| formula | symmetry | method | result |
|---|---|---|---|
| Zr3Rh4Ge4 | Immm | r2SCAN | states at the Fermi level per eV per atom of its element (Zr 4d) 0.71; states at the Fermi level per eV per atom of its element (Rh 4d) 0.54; states at the Fermi level per eV per atom of its element (Ge 4s) 0.015; states at the Fermi level per eV per atom of its element (Ge 4p) 0.28 |
| EuPo | Fm-3m | r2SCAN+rVV10 | states at the Fermi level per eV per atom of its element (Eu 5d) 0.039; states at the Fermi level per eV per atom of its element (Eu 4f) 0.20; states at the Fermi level per eV per atom of its element (Po 6p) 0.024 |
| Sc2ZrAl2 | Cmcm | r2SCAN | states at the Fermi level per eV per atom of its element (Sc 3d) 0.27; states at the Fermi level per eV per atom of its element (Zr 4d) 0.43; states at the Fermi level per eV per atom of its element (Al 3p) 0.15 |
| Yb5Ir3 | P4/ncc | r2SCAN | states at the Fermi level per eV per atom of its element (Yb 5d) 0.27; states at the Fermi level per eV per atom of its element (Yb 4f) 3.50; states at the Fermi level per eV per atom of its element (Ir 5d) 0.34 |
| HfIrPt | Cmcm | r2SCAN | states at the Fermi level per eV per atom of its element (Hf 5d) 0.35; states at the Fermi level per eV per atom of its element (Ir 5d) 0.50; states at the Fermi level per eV per atom of its element (Pt 5d) 0.16 |
| La12ScSn3 | P4/mmm | r2SCAN | states at the Fermi level per eV per atom of its element (La 5d) 1.16; states at the Fermi level per eV per atom of its element (La 4f) 0.14; states at the Fermi level per eV per atom of its element (Sc 3d) 0.95; states at the Fermi level per eV per atom of its element (Sn 5s) 0.020; states at the Fermi level per eV per atom of its element (Sn 5p) 0.39 |
| VCu6Zn5 | Cmmm | r2SCAN | states at the Fermi level per eV per atom of its element (V 3d) 1.09; states at the Fermi level per eV per atom of its element (Cu 3d) 0.073; states at the Fermi level per eV per atom of its element (Zn 3d) 0.007 |
| FeCu2 | I4/mmm | r2SCAN | states at the Fermi level per eV per atom of its element (Fe 3d) 0.75; states at the Fermi level per eV per atom of its element (Cu 3d) 0.13 |
| V3W | Cmcm | r2SCAN | states at the Fermi level per eV per atom of its element (V 3d) 1.10; states at the Fermi level per eV per atom of its element (W 5d) 0.41 |
| Sc2ZrTiO | P4/mmm | r2SCAN | states at the Fermi level per eV per atom of its element (Sc 3d) 0.46; states at the Fermi level per eV per atom of its element (Zr 4d) 0.91; states at the Fermi level per eV per atom of its element (Ti 3d) 1.52; states at the Fermi level per eV per atom of its element (O 2p) 0.018 |
| CeIrSi3 | I4mm | r2SCAN | states at the Fermi level per eV per atom of its element (Ce 5d) 0.19; states at the Fermi level per eV per atom of its element (Ce 4f) 0.71; states at the Fermi level per eV per atom of its element (Ir 5d) 0.18; states at the Fermi level per eV per atom of its element (Si 3p) 0.13 |
| ZrNb3Sn2C2 | P3m1 | r2SCAN | states at the Fermi level per eV per atom of its element (Zr 4d) 0.62; states at the Fermi level per eV per atom of its element (Nb 4d) 0.87; states at the Fermi level per eV per atom of its element (Sn 5s) 0.043; states at the Fermi level per eV per atom of its element (Sn 5p) 0.22; states at the Fermi level per eV per atom of its element (C 2p) 0.095 |
| NiThI | C2/m | r2SCAN+rVV10 | states at the Fermi level per eV per atom of its element (Ni 3d) 0.39; states at the Fermi level per eV per atom of its element (Th 6d) 0.59; states at the Fermi level per eV per atom of its element (Th 5f) 0.13; states at the Fermi level per eV per atom of its element (I 5p) 0.035 |
| TiMnB | P-62m | r2SCAN | states at the Fermi level per eV per atom of its element (Ti 3d) 0.47; states at the Fermi level per eV per atom of its element (Mn 3d) 0.45; states at the Fermi level per eV per atom of its element (B 2p) 0.14 |
| MoMnP | P2_1/m | r2SCAN | states at the Fermi level per eV per atom of its element (Mo 4d) 0.83; states at the Fermi level per eV per atom of its element (Mn 3d) 0.69; states at the Fermi level per eV per atom of its element (P 3p) 0.094 |
| La2Pd4InGe3 | P-4m2 | r2SCAN | states at the Fermi level per eV per atom of its element (Ge 4p) 0.52 |
| PdZn3 | Pmmn | r2SCAN | states at the Fermi level per eV per atom of its element (Pd 4d) 0.15; states at the Fermi level per eV per atom of its element (Zn 3d) 0.006 |
| LaMg3Co8 | R3m | r2SCAN | states at the Fermi level per eV per atom of its element (La 5d) 0.43; states at the Fermi level per eV per atom of its element (La 4f) 0.11; states at the Fermi level per eV per atom of its element (Co 3d) 0.93 |
| CaCuSb | P-6m2 | r2SCAN | states at the Fermi level per eV per atom of its element (Ca 3d) 0.20; states at the Fermi level per eV per atom of its element (Cu 3d) 0.020; states at the Fermi level per eV per atom of its element (Sb 5s) 0.001; states at the Fermi level per eV per atom of its element (Sb 5p) 0.059 |
| Ta5VFe4 | P4/mmm | r2SCAN | states at the Fermi level per eV per atom of its element (Ta 5d) 0.54; states at the Fermi level per eV per atom of its element (V 3d) 1.25; states at the Fermi level per eV per atom of its element (Fe 3d) 0.54 |
| Ta6MnAl6 | R-3m | r2SCAN | states at the Fermi level per eV per atom of its element (Ta 5d) 0.53; states at the Fermi level per eV per atom of its element (Mn 3d) 0.65; states at the Fermi level per eV per atom of its element (Al 3p) 0.078 |
| Hf2Ta3Ru | P6_3/mmc | r2SCAN | states at the Fermi level per eV per atom of its element (Hf 5d) 0.36; states at the Fermi level per eV per atom of its element (Ta 5d) 0.40; states at the Fermi level per eV per atom of its element (Ru 4d) 0.15 |
| Co3Se8 | R-3 | r2SCAN | states at the Fermi level per eV per atom of its element (Co 3d) 0.26; states at the Fermi level per eV per atom of its element (Se 4p) 0.078 |
| Co2NiSi2 | P4/mbm | r2SCAN | states at the Fermi level per eV per atom of its element (Co 3d) 0.68; states at the Fermi level per eV per atom of its element (Ni 3d) 0.79; states at the Fermi level per eV per atom of its element (Si 3p) 0.16 |
| FePS | Pmn21 | r2SCAN | states at the Fermi level per eV per atom of its element (Fe 3d) 0.17; states at the Fermi level per eV per atom of its element (P 3p) 0.053; states at the Fermi level per eV per atom of its element (S 3p) 0.14 |
| Mg8IrIn2 | Immm | r2SCAN | states at the Fermi level per eV per atom of its element (Ir 5d) 0.23; states at the Fermi level per eV per atom of its element (In 5s) 0.040; states at the Fermi level per eV per atom of its element (In 5p) 0.71 |
| Sc3Ge | P4_2/n | r2SCAN | states at the Fermi level per eV per atom of its element (Sc 3d) 1.05; states at the Fermi level per eV per atom of its element (Ge 4s) 0.011; states at the Fermi level per eV per atom of its element (Ge 4p) 0.13 |
| Ti2Ni3Si4 | Cmce | r2SCAN | states at the Fermi level per eV per atom of its element (Ti 3d) 0.91; states at the Fermi level per eV per atom of its element (Ni 3d) 0.37; states at the Fermi level per eV per atom of its element (Si 3p) 0.14 |
| CoTaSe4 | Pmn2_1 | r2SCAN+rVV10 | states at the Fermi level per eV per atom of its element (Co 3d) 0.042; states at the Fermi level per eV per atom of its element (Ta 5d) 0.25; states at the Fermi level per eV per atom of its element (Se 4p) 0.10 |
| LaY4Ag5 | P4/mmm | r2SCAN | states at the Fermi level per eV per atom of its element (La 5d) 1.31; states at the Fermi level per eV per atom of its element (La 4f) 0.10; states at the Fermi level per eV per atom of its element (Y 4d) 0.76; states at the Fermi level per eV per atom of its element (Ag 4d) 0.057 |
| Pt5AlP | P4/mmm | r2SCAN | states at the Fermi level per eV per atom of its element (Pt 5d) 0.12; states at the Fermi level per eV per atom of its element (Al 3p) 0.085; states at the Fermi level per eV per atom of its element (P 3p) 0.067 |
| Ca3AgAl3 | C2/m | r2SCAN | states at the Fermi level per eV per atom of its element (Ca 3d) 0.49; states at the Fermi level per eV per atom of its element (Ag 4d) 0.063; states at the Fermi level per eV per atom of its element (Al 3p) 0.83 |